Relaxed structures from a DFT study of Au on Sc's site in ScAl7N8 (Cm)

They can include metastable forms and reference structures, such as a clean host or a free molecule. Learned potentials proposed many of the starting structures, and made any amorphous part.

A periodic cell (Al28AuN32Sc3, atomic moments summing to 1.5 μB), relaxed in r2SCAN with forces of up to 0.13 eV/Å left:
64
Lattice="-5.0116 6.3218 5.4805 5.0116 6.3218 -5.4805 -5.0257 6.3218 -5.484" pbc="T T T"
Al 0.034 11.076 -8.195
N -0.64 9.495 -7.438
Al -2.522 9.484 -7.329
Al -2.448 12.643 -7.299
N -0.532 12.646 -7.278
N -2.85 6.326 -5.479
Al 0.002 6.323 -5.458
N 1.944 6.324 -5.472
Al -4.979 9.457 -5.46
N -3.034 9.476 -5.467
Sc -0.004 9.463 -5.502
N 2.071 9.465 -5.48
Sc -5.028 12.645 -5.473
N -2.955 12.64 -5.474
Al -4.979 15.835 -5.477
N -3.039 15.808 -5.464
N -0.595 7.809 -4.486
Al -2.477 7.902 -4.515
Al 2.548 7.894 -4.528
N -5.602 10.955 -4.502
Al -2.463 11.072 -4.537
N -0.578 11.123 -4.52
Al -2.469 14.21 -4.535
N -5.603 14.343 -4.509
N -5.612 17.287 -4.455
N -5.612 8.033 -4.403
Al 0.043 11.05 -2.755
N -3.077 4.729 -2.71
Al 0.024 4.759 -2.724
N 1.932 4.76 -2.722
Al -4.974 7.91 -2.689
N -3.074 7.914 -2.706
Al 0.026 7.876 -2.728
N 1.932 7.883 -2.715
Al -4.996 11.034 -2.737
N -3.093 11.037 -2.731
N -3.089 14.241 -2.727
Al -4.993 14.253 -2.747
N -0.677 12.611 -2.106
N -0.623 6.318 -1.923
N -5.646 9.486 -1.92
Al -7.463 12.64 -1.852
Al -2.436 3.153 -1.823
N -0.521 3.152 -1.822
Al -2.502 6.32 -1.83
Al -7.526 9.479 -1.842
Al -2.438 9.488 -1.822
N -0.524 9.477 -1.829
N -5.545 12.648 -1.84
Al -2.536 12.635 -1.849
Al -4.981 6.315 0.042
N -3.023 6.321 0.025
Sc -5.019 9.493 0.008
N -2.943 9.499 0.003
Al -2.458 4.713 0.939
Al -2.459 7.927 0.939
Al -2.473 11.077 0.941
N -5.597 7.818 0.98
Al -7.494 11.065 0.96
N -5.61 11.158 0.998
N -3.066 4.746 2.749
Al -4.974 7.885 2.742
N -3.07 7.889 2.75
Au -5.008 6.382 5.352

A periodic cell (Al28AuN32Sc3, charge +2, atomic moments summing to 1.6 μB), relaxed in r2SCAN with forces of up to 0.23 eV/Å left:
64
Lattice="-5.0116 6.3218 5.4805 5.0116 6.3218 -5.4805 -5.0257 6.3218 -5.484" pbc="T T T"
Al 0.054 11.066 -8.17
N -0.631 9.5 -7.431
Al -2.512 9.492 -7.336
Al -2.454 12.643 -7.305
N -0.532 12.643 -7.296
Al -2.512 15.794 -7.336
N -3 6.322 -5.472
Al 0.031 6.322 -5.461
N 2.013 6.321 -5.467
Al -4.951 9.522 -5.499
N -3.02 9.492 -5.475
Sc -0.027 9.487 -5.485
N 2.057 9.472 -5.48
N -2.963 12.643 -5.486
Al -4.951 15.765 -5.499
N -3.02 15.795 -5.475
N -0.612 7.798 -4.509
Al -2.485 7.934 -4.51
Al 2.52 7.921 -4.535
N -5.584 8.056 -4.469
N -5.606 10.954 -4.496
Al -2.472 11.091 -4.535
N -0.587 11.16 -4.477
Al -2.472 14.195 -4.535
N -5.606 14.333 -4.496
N -5.585 17.231 -4.47
N -3.071 4.727 -2.714
Al 0.021 4.772 -2.74
N 1.937 4.759 -2.737
Al -4.957 7.899 -2.688
N -3.071 7.915 -2.714
Al 0.021 7.871 -2.74
N 1.937 7.884 -2.737
Al -4.994 11.035 -2.737
Al 0.061 11.033 -2.739
N -3.083 11.052 -2.722
N -3.083 14.235 -2.722
Al -4.994 14.251 -2.737
N -5.643 9.464 -1.951
N -0.626 12.643 -2.004
N -0.617 6.321 -1.932
Al -7.469 12.643 -1.881
Al -2.55 12.643 -1.854
Al -2.439 3.155 -1.821
N -0.521 3.17 -1.83
Al -2.495 6.321 -1.833
Al -2.44 9.488 -1.821
N -0.521 9.473 -1.831
N -5.558 12.643 -1.817
Al -4.972 6.321 0.038
N -3.023 6.321 0.019
Sc -0.007 6.322 0.006
Sc -5.04 9.478 -0.004
N -2.956 9.493 0.001
Au -0.047 12.645 -0.003
Al -2.463 4.722 0.937
Al -2.463 7.921 0.937
Al -2.491 11.043 0.945
N -5.599 7.804 1.004
Al -7.497 11.031 0.971
N -5.625 11.168 0.972
Al -4.951 7.931 2.742
N -3.064 4.747 2.755
N -3.064 7.896 2.755

A periodic cell (Al28AuN32Sc3, charge +4), relaxed in r2SCAN with forces of up to 0.13 eV/Å left:
64
Lattice="-5.0116 6.3218 5.4805 5.0116 6.3218 -5.4805 -5.0257 6.3218 -5.484" pbc="T T T"
Al 0.057 11.082 -8.157
N -0.644 9.519 -7.453
Al -2.526 9.498 -7.344
Al -2.478 12.644 -7.298
N -0.545 12.644 -7.284
Al -2.526 15.79 -7.344
N -3.008 6.322 -5.475
Al 0.012 6.323 -5.473
N 1.97 6.323 -5.467
Au 4.957 6.323 -5.467
Al -4.936 9.533 -5.523
N -3.014 9.496 -5.475
Sc -0.073 9.511 -5.484
N 2.019 9.476 -5.479
N -3.006 12.643 -5.484
Al -4.936 15.755 -5.524
N -3.014 15.792 -5.475
N -0.618 7.804 -4.517
Al -2.483 7.947 -4.502
Al 2.449 7.918 -4.541
N -5.614 8.016 -4.505
N -5.62 10.919 -4.495
Al -2.503 11.106 -4.526
Al -2.503 14.181 -4.527
N -5.62 14.369 -4.495
N -5.614 17.273 -4.505
N -0.61 11.192 -4.442
N -3.081 4.73 -2.719
Al 0.009 4.775 -2.744
N 1.924 4.761 -2.735
Al -4.954 7.884 -2.676
N -3.081 7.914 -2.719
Al 0.009 7.87 -2.743
N 1.925 7.883 -2.736
Al -5 11.031 -2.735
Al 0.07 11.009 -2.726
N -3.092 11.052 -2.714
N -3.093 14.237 -2.715
Al -5 14.257 -2.736
N -5.657 9.447 -1.972
N -0.629 6.322 -1.939
Al -7.467 12.644 -1.899
N -0.633 12.645 -1.926
Al -2.457 3.159 -1.817
N -0.534 3.174 -1.828
Al -2.505 6.322 -1.835
Al -2.458 9.485 -1.816
N -0.534 9.471 -1.828
N -5.566 12.644 -1.83
Al -2.604 12.644 -1.839
Al -4.96 6.322 0.044
N -3.017 6.322 0.023
Sc -0.049 6.322 0.008
Sc -5.085 9.455 -0.003
N -2.992 9.491 0.002
Al -2.481 4.714 0.941
Al -2.482 7.93 0.941
Al -2.562 11.049 0.939
N -5.622 7.773 1.039
Al -7.495 11.019 0.978
N -5.63 11.163 0.963
N -3.071 4.748 2.761
N -3.071 7.897 2.761
Al -4.942 7.957 2.755

A periodic cell (Al28AuN32Sc3, charge +4, atomic moments summing to 1.5 μB), relaxed in r2SCAN with forces of up to 0.97 eV/Å left:
64
Lattice="-5.0116 6.3218 5.4805 5.0116 6.3218 -5.4805 -5.0257 6.3218 -5.484" pbc="T T T"
Al 0.057 11.09 -8.194
N -0.63 9.518 -7.497
Al -2.482 9.498 -7.381
Al -2.474 12.642 -7.281
N -0.531 12.631 -7.265
Al -2.524 15.787 -7.333
Al -4.742 9.612 -5.629
N 1.983 9.444 -5.48
N -2.85 9.543 -5.475
Sc -0.118 9.61 -5.544
N -2.992 12.666 -5.469
Al -4.974 15.824 -5.466
N -3.032 15.842 -5.473
N -2.962 6.437 -5.447
Au 4.131 6.511 -5.376
Sc -5.066 12.63 -5.432
N -4.103 7.131 -5.219
N -0.395 7.832 -4.493
Al 1.817 7.898 -4.517
N -5.587 10.809 -4.531
Al -2.44 11.16 -4.51
Al -2.501 14.226 -4.54
N -5.626 14.355 -4.514
Al -2.326 8.022 -4.445
N -0.574 11.219 -4.418
N -5.694 17.273 -4.429
Al -4.995 10.978 -2.768
Al -5.002 14.266 -2.766
N -3.075 4.739 -2.702
Al -0.003 4.793 -2.731
N 1.892 4.762 -2.699
N -2.999 7.925 -2.694
N 1.903 7.878 -2.683
N -3.11 11.031 -2.738
Al 0.059 11.075 -2.682
N -3.117 14.262 -2.74
Al -0.007 7.901 -2.607
Al -4.832 7.86 -2.467
N -5.647 9.402 -1.997
N -0.721 12.692 -2.005
N -0.622 6.324 -1.892
N -5.561 12.619 -1.857
Al -2.64 12.648 -1.95
Al -7.457 12.653 -1.937
Al -2.457 3.142 -1.805
N -0.522 3.163 -1.818
Al -2.475 6.295 -1.795
Al -2.442 9.529 -1.776
N -0.542 9.522 -1.787
N -3.004 6.292 0.043
Sc -5.113 9.494 0.009
N -3.04 9.46 0.006
Al -5.064 12.6 -0.034
N -3.069 12.581 -0.012
Al -4.945 6.343 0.093
Al -2.465 4.659 0.938
Al -2.48 7.912 0.93
N -5.62 7.821 1.016
Al -7.523 11.039 0.998
Al -2.584 10.951 1.001
N -5.664 11.2 0.983
Al -4.962 7.933 2.749
N -3.056 4.746 2.769
N -3.074 7.901 2.758

A periodic cell (Al28AuN32Sc3, charge -2), relaxed in r2SCAN with forces of up to 0.14 eV/Å left:
64
Lattice="-5.0116 6.3218 5.4805 5.0116 6.3218 -5.4805 -5.0257 6.3218 -5.484" pbc="T T T"
Al 0.006 11.06 -8.252
N -0.645 9.48 -7.421
Al -2.521 9.481 -7.331
Al -2.442 12.643 -7.308
N -0.532 12.643 -7.296
N -2.592 6.32 -5.465
Al -0.097 6.32 -5.459
N 1.866 6.322 -5.475
Al -5.003 9.413 -5.459
N -3.039 9.479 -5.47
Sc -0.005 9.482 -5.492
N 2.056 9.48 -5.498
N -2.951 12.644 -5.479
N -3.038 15.807 -5.47
Al -5.003 15.872 -5.458
Al 2.549 7.876 -4.561
N -0.566 7.85 -4.465
Al -2.462 7.893 -4.533
N -5.609 10.966 -4.53
Al -2.467 11.072 -4.539
N -0.585 11.143 -4.505
Al -2.467 14.215 -4.538
N -5.609 14.32 -4.53
N -5.665 17.245 -4.452
N -5.67 8.046 -4.447
Al -5.005 7.904 -2.769
Al -5.009 11.033 -2.764
Al -5.01 14.254 -2.764
N -3.088 4.725 -2.725
Al 0.033 4.748 -2.723
N 1.931 4.761 -2.712
N -3.088 7.918 -2.725
Al 0.033 7.893 -2.723
N 1.93 7.882 -2.71
N -3.114 11.027 -2.745
Al 0.02 11.103 -2.703
N -3.114 14.258 -2.744
N -0.781 12.641 -2.124
Al -2.52 6.321 -1.856
N -0.637 6.321 -1.943
Al -7.531 9.484 -1.85
N -5.655 9.486 -1.939
N -5.537 12.644 -1.89
Al -2.45 3.155 -1.833
N -0.536 3.16 -1.828
Al -2.447 9.488 -1.834
N -0.533 9.483 -1.828
Al -7.476 12.643 -1.83
Al -2.58 12.642 -1.829
Au -9.765 12.656 -0.239
Al -4.996 6.321 0.031
N -3.038 6.321 0.003
Sc -0.002 6.321 -0.009
Sc -5.013 9.482 -0.011
N -2.952 9.485 -0.018
Al -2.461 4.716 0.925
Al -2.461 7.926 0.925
Al -7.473 11.07 0.949
Al -2.46 11.09 0.918
N -5.596 7.821 0.976
N -5.578 11.113 1.016
N -3.072 4.747 2.729
N -3.071 7.895 2.728
Al -4.992 7.86 2.78

A periodic cell (Al28AuN32Sc3, charge -1, atomic moments summing to 0.7 μB), relaxed in r2SCAN:
64
Lattice="-5.0116 6.3218 5.4805 5.0116 6.3218 -5.4805 -5.0257 6.3218 -5.484" pbc="T T T"
Al 0.015 11.066 -8.261
N -0.646 9.497 -7.437
Al -2.522 9.488 -7.336
Al -2.443 12.643 -7.315
N -0.528 12.643 -7.304
Al -2.523 15.799 -7.336
Al -0.056 6.322 -5.45
N 1.885 6.321 -5.472
Al -4.991 9.451 -5.472
N -3.032 9.491 -5.474
Sc -0.013 9.5 -5.497
N 2.049 9.483 -5.495
N -2.956 12.643 -5.487
Al -4.992 15.836 -5.471
N -3.032 15.796 -5.473
N -2.653 6.322 -5.431
Al 2.545 7.884 -4.572
N -0.56 7.85 -4.484
Al -2.448 7.916 -4.524
N -5.642 8.037 -4.499
N -5.614 10.97 -4.523
Al -2.474 11.081 -4.535
N -0.59 11.159 -4.485
Al -2.474 14.205 -4.535
N -5.614 14.317 -4.523
N -5.642 17.25 -4.499
Al -4.996 7.898 -2.78
Al -5.013 11.027 -2.759
Al -5.013 14.259 -2.759
N -3.085 4.726 -2.729
Al 0.037 4.755 -2.736
N 1.938 4.761 -2.73
N -3.085 7.917 -2.729
Al 0.037 7.888 -2.735
N 1.938 7.882 -2.729
N -3.118 11.031 -2.739
Al 0.008 11.09 -2.699
N -3.118 14.256 -2.739
N -0.633 6.321 -1.951
N -5.659 9.468 -1.957
N -0.781 12.644 -2.03
Al -2.517 6.321 -1.856
N -5.536 12.643 -1.864
Al -2.451 3.16 -1.831
N -0.534 3.169 -1.83
Al -2.451 9.482 -1.831
N -0.534 9.474 -1.83
Al -7.453 12.644 -1.83
Al -2.609 12.643 -1.83
Au -9.771 12.645 -0.202
Al -4.988 6.321 0.029
N -3.034 6.322 0.007
Sc -0.008 6.322 -0.012
Sc -5.025 9.464 -0.017
N -2.963 9.482 -0.014
Al -2.469 4.719 0.933
Al -2.469 7.924 0.933
Al -2.466 11.08 0.908
N -5.602 7.805 0.996
Al -7.46 11.05 0.957
N -5.572 11.115 0.996
N -3.083 7.886 2.75
N -3.084 4.758 2.75
Al -5.003 7.875 2.781

A periodic cell (Al28AuN32Sc3, charge +1, atomic moments summing to 2.3 μB), relaxed in r2SCAN:
64
Lattice="-5.0116 6.3218 5.4805 5.0116 6.3218 -5.4805 -5.0257 6.3218 -5.484" pbc="T T T"
Al 0.039 11.067 -8.192
N -0.635 9.499 -7.434
Al -2.516 9.49 -7.333
Al -2.452 12.643 -7.303
N -0.53 12.644 -7.291
Al -2.516 15.796 -7.333
N -2.836 6.322 -5.481
Al 0.007 6.322 -5.461
N 1.943 6.321 -5.467
Al -4.968 9.491 -5.485
N -3.027 9.486 -5.47
Sc -0.021 9.493 -5.488
N 2.053 9.476 -5.483
N -2.963 12.644 -5.481
Al -4.968 15.795 -5.485
N -3.028 15.801 -5.471
N -0.584 7.816 -4.498
Al -2.458 7.92 -4.519
Al 2.508 7.9 -4.545
N -5.629 8.033 -4.473
N -5.606 10.951 -4.502
Al -2.474 11.086 -4.531
N -0.589 11.16 -4.475
Al -2.474 14.201 -4.532
N -5.607 14.335 -4.502
N -5.629 17.253 -4.473
N -3.077 4.729 -2.724
Al 0.027 4.766 -2.733
N 1.934 4.759 -2.726
Al -4.973 7.899 -2.711
N -3.078 7.914 -2.725
Al 0.028 7.877 -2.734
N 1.935 7.883 -2.727
Al -4.99 11.033 -2.742
N -3.086 11.046 -2.723
Al 0.048 11.051 -2.727
N -3.086 14.24 -2.723
Al -4.991 14.254 -2.743
N -5.647 9.467 -1.952
N -0.66 12.643 -1.987
N -0.625 6.322 -1.935
Al -7.444 12.644 -1.868
Al -2.442 3.158 -1.824
N -0.524 3.166 -1.826
Al -2.504 6.321 -1.84
Al -2.442 9.484 -1.824
N -0.523 9.477 -1.826
N -5.537 12.643 -1.839
Al -2.564 12.643 -1.83
Al -4.975 6.321 0.041
N -3.023 6.321 0.019
Sc -0.011 6.321 0.003
Sc -5.034 9.472 -0.005
N -2.96 9.488 -0.003
Au -9.975 12.642 -0.023
Al -2.463 4.718 0.939
Al -2.464 7.925 0.938
Al -2.505 11.064 0.936
N -5.601 7.803 1.007
Al -7.471 11.046 0.96
N -5.597 11.15 0.983
N -3.068 4.753 2.757
Al -4.965 7.913 2.755
N -3.07 7.891 2.756

A periodic cell (Al28AuN32Sc3, charge +3, atomic moments summing to 0.8 μB), relaxed in r2SCAN with forces of up to 0.11 eV/Å left:
64
Lattice="-5.0116 6.3218 5.4805 5.0116 6.3218 -5.4805 -5.0257 6.3218 -5.484" pbc="T T T"
Al 0.076 11.083 -8.151
N -0.621 9.511 -7.451
Al -2.504 9.496 -7.338
Al -2.449 12.643 -7.295
N -0.521 12.643 -7.278
N -2.986 6.322 -5.48
Al 0.038 6.32 -5.467
N 2.008 6.321 -5.477
Al -4.929 9.515 -5.508
N -3.008 9.486 -5.474
Sc -0.03 9.49 -5.493
N 2.062 9.462 -5.477
N -2.968 12.642 -5.479
Al -4.928 15.772 -5.51
N -3.007 15.799 -5.474
N -0.602 7.796 -4.51
Al -2.469 7.943 -4.5
Al 2.493 7.907 -4.53
N -5.582 7.996 -4.46
N -5.596 10.924 -4.496
Al -2.47 11.092 -4.536
N -0.579 11.165 -4.471
Al -2.471 14.192 -4.534
N -5.596 14.363 -4.498
N -5.583 17.292 -4.468
Al 0.085 11.011 -2.753
N -3.057 4.729 -2.712
Al 0.031 4.772 -2.736
N 1.945 4.761 -2.732
Al -4.934 7.883 -2.668
N -3.057 7.913 -2.711
Al 0.03 7.867 -2.736
N 1.944 7.881 -2.732
Al -4.978 11.029 -2.739
N -3.071 11.048 -2.723
N -3.07 14.236 -2.722
Al -4.978 14.258 -2.74
N -5.631 9.454 -1.967
N -0.615 12.638 -2.008
N -0.604 6.319 -1.928
Al -7.514 9.468 -1.858
Al -7.453 12.642 -1.9
Al -2.57 12.641 -1.859
Al -2.429 3.153 -1.818
N -0.509 3.161 -1.826
Al -2.479 6.321 -1.828
Al -2.428 9.488 -1.819
N -0.508 9.478 -1.828
N -5.548 12.644 -1.826
Al -4.95 6.319 0.042
N -3.001 6.32 0.024
Sc -0.011 6.321 0.01
Sc -5.042 9.471 -0.01
N -2.95 9.501 0.003
Au -0.041 12.648 -0.041
Al -2.455 4.712 0.936
Al -2.455 7.929 0.935
Al -2.52 11.056 0.949
N -5.592 7.794 1.012
Al -7.48 11.021 0.98
N -5.613 11.166 0.971
Al -4.926 7.949 2.73
N -3.05 4.743 2.753
N -3.05 7.898 2.754

A periodic cell (Al28AuN32Sc3, atomic moments summing to 1.5 μB), relaxed in r2SCAN with forces of up to 0.12 eV/Å left:
64
Lattice="-5.0116 6.3218 5.4805 5.0116 6.3218 -5.4805 -5.0257 6.3218 -5.484" pbc="T T T"
Al 0.006 11.058 -8.198
N -0.645 9.483 -7.414
Al -2.526 9.479 -7.306
Al -2.456 12.633 -7.276
N -0.535 12.634 -7.263
Al -2.526 15.792 -7.304
N -2.648 6.335 -5.464
Al -4.99 9.45 -5.451
Sc -0.02 9.499 -5.465
N 2.044 9.472 -5.457
N -2.976 12.637 -5.453
Al -0.063 6.316 -5.437
N 1.875 6.311 -5.44
N -3.039 9.474 -5.443
Al -5 15.814 -5.448
N -3.039 15.808 -5.437
N -0.555 7.841 -4.452
Al -2.432 7.913 -4.499
Al 2.488 7.866 -4.533
N -5.668 7.987 -4.465
N -5.616 10.932 -4.48
Al -2.487 11.074 -4.504
Al -2.488 14.198 -4.503
N -5.619 14.328 -4.483
N -5.703 17.264 -4.459
N -0.603 11.159 -4.443
N -3.094 4.722 -2.708
Al 0.028 4.747 -2.695
N 1.923 4.751 -2.688
Al -4.993 7.883 -2.715
N -3.086 7.905 -2.708
Al 0.035 7.878 -2.697
N 1.933 7.874 -2.69
Al -4.989 11.02 -2.724
N -3.093 11.029 -2.699
Al 0.019 11.066 -2.681
Al -4.99 14.245 -2.727
N -3.092 14.237 -2.698
N -0.636 6.313 -1.911
N -5.658 9.456 -1.937
N -5.523 12.634 -1.852
N -0.707 12.633 -1.923
Al -2.453 3.151 -1.797
N -0.536 3.152 -1.795
Al -2.517 6.313 -1.821
Al -2.453 9.473 -1.797
N -0.534 9.471 -1.795
Al -7.427 12.64 -1.84
Al -2.583 12.632 -1.778
N -3.034 6.31 0.042
Sc -0.027 6.308 0.03
Sc -5.043 9.449 0.017
N -2.981 9.467 0.019
Au -9.769 12.59 0.011
Al -4.988 6.311 0.069
Al -2.541 11.069 0.95
Al -2.473 4.706 0.967
N -5.615 7.786 1.04
Al -2.477 7.916 0.965
Al -7.447 11.057 0.981
N -5.571 11.114 1.027
N -3.083 4.748 2.784
Al -4.99 7.88 2.802
N -3.083 7.879 2.78

A periodic cell (Al28AuN32Sc3, charge -1, atomic moments summing to 0.8 μB), relaxed in r2SCAN with forces of up to 0.20 eV/Å left:
64
Lattice="-5.0116 6.3218 5.4805 5.0116 6.3218 -5.4805 -5.0257 6.3218 -5.484" pbc="T T T"
Al 0.013 11.056 -8.233
N -0.632 9.475 -7.416
Al -2.511 9.48 -7.327
Al -2.44 12.634 -7.298
N -0.527 12.634 -7.277
Al -2.518 15.796 -7.313
N -2.779 6.345 -5.473
Al -0.016 6.322 -5.453
N 1.923 6.316 -5.466
Al -4.974 9.437 -5.463
N -3.028 9.483 -5.465
Sc 0.013 9.462 -5.493
N 2.086 9.458 -5.477
Sc -5.017 12.633 -5.478
N -2.943 12.639 -5.47
Al -5.001 15.847 -5.45
N -3.043 15.803 -5.458
N -0.576 7.821 -4.472
Al -2.464 7.903 -4.52
Al 2.564 7.875 -4.531
N -5.598 10.954 -4.508
Al -2.458 11.068 -4.531
N -0.574 11.12 -4.513
Al -2.462 14.209 -4.529
N -5.6 14.31 -4.512
N -5.639 17.256 -4.456
N -5.605 8.054 -4.391
N -3.085 4.72 -2.711
Al 0.027 4.754 -2.727
N 1.929 4.755 -2.716
Al -4.972 7.901 -2.69
N -3.069 7.907 -2.706
Al 0.033 7.875 -2.72
N 1.938 7.875 -2.709
Al -5 11.023 -2.742
N -3.101 11.024 -2.73
Al 0.037 11.049 -2.737
Al -4.997 14.244 -2.748
N -3.092 14.235 -2.724
N -0.707 12.599 -2.13
N -0.627 6.313 -1.926
N -5.651 9.478 -1.915
Al -2.436 3.149 -1.825
N -0.524 3.156 -1.826
Al -2.508 6.309 -1.835
Al -2.438 9.479 -1.818
N -0.524 9.467 -1.822
Al -7.464 12.646 -1.835
N -5.538 12.636 -1.847
Al -2.54 12.623 -1.835
Al -4.983 6.312 0.046
N -3.025 6.309 0.024
Sc -5.021 9.493 0.015
N -2.955 9.481 -0.004
Al -2.451 4.707 0.944
Al -2.455 7.92 0.936
Al -2.442 11.065 0.936
N -5.59 7.818 0.984
Al -7.507 11.078 0.955
N -5.616 11.154 1.004
N -3.065 7.889 2.743
N -3.065 4.743 2.754
Al -4.975 7.864 2.77
Au -4.949 6.449 5.309

A periodic cell (Al56AuN64Sc7, atomic moments summing to 1.5 μB), relaxed in r2SCAN:
128
Lattice="-10.0372 -6.3218 -0.0035 10.0372 -6.3218 0.0035 0.0141 -6.3218 10.9645" pbc="T T T"
N -2.948 -9.494 0.002
Al 0.041 -9.503 0.025
N 1.985 -9.488 0.022
N -7.864 -6.319 0.011
Al -4.979 -6.322 0.03
N -3.023 -6.32 0.021
Sc -0.019 -6.316 0.008
N 2.054 -6.321 0.002
Al 5.023 -6.318 0.026
N 6.965 -6.316 0.007
N 1.986 -3.152 0.015
Al 0.045 -3.13 0
Al -2.47 -11.069 0.95
Al -2.461 -7.924 0.945
Al 2.542 -7.887 0.947
Al 7.555 -7.886 0.938
Al 2.542 -4.752 0.945
Al -2.463 -4.713 0.941
Al 2.553 -11.061 0.969
N -0.578 -8.008 0.985
Al -7.483 -7.901 0.959
N -5.596 -7.809 0.989
N 4.424 -7.809 0.99
N -5.596 -4.834 0.989
N 4.423 -4.829 0.991
N -0.578 -4.615 0.977
N -0.594 -1.685 1.026
N -0.591 -10.927 1.077
Al 0.03 -7.926 2.749
Al 5.045 -7.878 2.749
Al -4.979 -4.757 2.75
Al 0.03 -4.706 2.741
Al 0.05 -14.205 2.763
N -3.089 -11.081 2.76
Al 0.052 -11.056 2.786
N 1.955 -11.047 2.775
N -8.088 -7.91 2.762
Al -4.981 -7.884 2.751
N -3.074 -7.889 2.755
N 1.938 -7.918 2.759
N 6.952 -7.878 2.755
N -3.072 -4.751 2.752
Al 5.044 -4.759 2.75
N 1.938 -4.721 2.756
N -5.633 -6.32 3.548
N 4.384 -6.32 3.546
N -0.626 -3.138 3.529
Al -2.509 -9.486 3.641
N -0.626 -9.482 3.554
Al 7.527 -9.473 3.637
N -0.517 -6.313 3.647
Al 2.502 -6.32 3.64
Al -2.439 -12.641 3.662
N -0.52 -12.639 3.69
Al 2.524 -12.642 3.652
Al -7.454 -9.482 3.659
N -5.539 -9.482 3.662
Al 2.591 -9.477 3.664
N 4.506 -9.48 3.665
Al -2.433 -6.32 3.655
N -2.951 -12.648 5.484
Al 0.039 -12.648 5.529
N 1.994 -12.646 5.506
N -7.969 -9.485 5.478
Al -4.981 -9.487 5.51
N -3.032 -9.492 5.496
Sc 0.008 -9.5 5.478
N 2.082 -9.485 5.483
Al 5.063 -9.482 5.513
N 7.014 -9.48 5.496
Sc 10.033 -9.477 5.471
Sc -5.011 -6.326 5.484
N -2.941 -6.324 5.48
Al 0.037 -6.326 5.501
N 1.992 -6.324 5.496
Sc 5.016 -6.322 5.479
Al -2.462 -14.211 6.431
Al 2.555 -14.244 6.431
Al -7.482 -11.051 6.422
Al -2.465 -11.083 6.43
Al 7.581 -11.077 6.427
Al 2.563 -11.049 6.43
Al -2.455 -7.896 6.42
Al 2.564 -7.918 6.423
N -0.572 -7.829 6.437
N -0.573 -4.827 6.448
N -0.578 -14.136 6.481
N -0.582 -11.165 6.481
N -5.598 -10.973 6.471
N 4.444 -10.97 6.47
N -5.601 -8 6.466
N 4.448 -7.995 6.474
Al -4.977 -14.246 8.231
N -3.07 -14.243 8.243
Al 0.036 -14.215 8.239
N 1.944 -14.216 8.244
N -8.088 -11.084 8.233
N -3.074 -11.054 8.242
Al 0.038 -11.088 8.233
N 1.947 -11.079 8.241
Al -4.981 -11.048 8.23
Al 5.054 -11.046 8.229
N 6.958 -11.049 8.235
Al -4.989 -7.929 8.225
N -3.088 -7.929 8.227
Al 0.05 -7.908 8.203
N 1.955 -7.895 8.231
Al 0.044 -4.762 8.215
N -0.669 -6.353 8.856
N -0.616 -12.649 9.035
N -5.643 -9.489 9.028
N 4.402 -9.485 9.031
Al -2.429 -15.814 9.14
N -0.513 -15.818 9.145
Al 2.513 -15.813 9.128
Al -7.451 -12.651 9.122
Al 7.513 -12.655 9.114
N -5.529 -12.648 9.147
Al -2.502 -12.647 9.127
Al 2.582 -12.647 9.142
N 4.497 -12.647 9.139
Al -2.433 -9.483 9.134
N -0.516 -9.487 9.132
Al 2.521 -9.483 9.123
Au 0.003 -6.26 10.833
Sc 5.024 -15.8 10.963
N -2.939 -9.467 10.961
Sc 5.031 -9.485 10.964
